{"compound": "In2Te", "system": "(100) slab, thickness of about 9 Å, with substitution of the outermost In by Ag", "method": "SOGGA", "E_vac − EF [eV]": 4.7}
{"compound": "Sc3In7", "space_group": "#2", "system": "substitutional niobium on the scandium site (Nb_Sc) (next to 10 In and 2 Sc), substituted fraction x = 1/9", "method": "DFT-r2SCAN", "mean density of states in a window of roughly ±0.4 eV centred on EF [states/eV per atom]": 0.454}
{"compound": "DyHg(110) slab", "space_group": "#221", "system": "d_slab = 7.8 Å", "method": "DFT-r2SCAN", "remark": "doubtful: the cells may be in different spin or electronic states, so their differences needn't come from the stated change", "mean density of states in a window of roughly ±0.2 eV centred on EF [states/eV per atom]": 1.850, "degree of spin polarisation around EF [%]": -56.94, "maximum local spin moment [Bohr magnetons]": 4.660}
{"compound": "stannite Cu2ZnSiTe4", "space_group": "#121", "system": "substitutional titanium on the zinc site (Ti_Zn), substituted fraction x = 1/5", "method": "DFT-r2SCAN", "cell length a [Å]": 6.007, "c lattice constant [Å]": 11.88, "average nearest-neighbor distance at the 4-coordinate dopant site [Å]": 2.771, "atomic volume change ΔΩ/Ω0 [%]": 0.831}
{"compound": "Sr2YSbO6", "space_group": "R-3", "system": "(11-20) surface, 5.9 Å film", "method": "HISS", "ionisation energy [eV]": 6.8}
{"compound": "Rh4Pt5Zn", "space_group": "P4/mmm", "system": "(110) surface, 5.8 Å film", "method": "r2SCAN+SOC", "E_vac − EF [eV]": 5.3}
{"compound": "Tl2VCl5F", "space_group": "#107", "method": "SCAN+rVV10", "remark": "doubtful: it includes the strain energy of another functional's geometry", "excess enthalpy over a mechanical mixture of Fm-3m Tl2VF6 and Fm-3m Tl2VCl6 [meV/atom]": -28.27}
{"compound": "CaCoS2O8", "space_group": "#12", "system": "neutral oxygen-site vacancy (V_O) (site 2 of 3), 36 atoms per supercell", "method": "DFT-HSE06", "calculated widest band gap in the vicinity of the Fermi level [eV]": 4.752, "calculated E_LUMO − E_HOMO [eV]": 4.752, "total spin moment ms of the cell [Bohr magnetons]": 9, "maximum local spin moment [Bohr magnetons]": 2.705}
{"compound": "InGaAlAs3", "space_group": "#5", "system": "neutral indium-on-gallium antisite defect (In_Ga) (site 1 of 2), supercell size: 36 atoms, reference: pure elements", "method": "MACE-MPA-0 (machine-learned potential)", "formation enthalpy [eV]": 0.3}
{"compound": "Zr2Ti3Ni2(010) slab", "space_group": "#12", "system": "d_slab = 9.7 Å", "method": "DFT-r2SCAN", "E_vac − EF [eV]": 3.8}
{"compound": "ScPtNiGa", "space_group": "#187", "method": "DFT-r2SCAN", "E_form [eV/atom]": -0.9}
{"compound": "Pt3Al2(0001) slab", "space_group": "#194", "system": "d_slab = 13.0 Å", "method": "DFT-r2SCAN", "surface energy [J/m^2]": 1.2}
{"compound": "BaSr4Zn", "space_group": "P4/mmm", "system": "(101) surface, 11.6 Å film", "method": "r2SCAN+SOC", "E_vac − EF [eV]": 2.5}
{"compound": "Ga2AlAs3", "space_group": "#146", "system": "neutral arsenic-site vacancy (V_As) (site 3 of 4), 48 atoms per supercell", "method": "DD-r2SCANH", "maximum local spin moment [Bohr magnetons]": 0.095}
{"compound": "Sn3Se2S4", "space_group": "#8", "method": "r2SCAN+D3(BJ)", "E_form [eV/atom]": -0.5}
{"compound": "CaYIr", "system": "(110) film, about 7 Å thick", "method": "SCAN+rVV10", "remark": "doubtful: the gap is so narrow that the bands may be crossed or inverted", "calculated band gap [eV]": 0.1}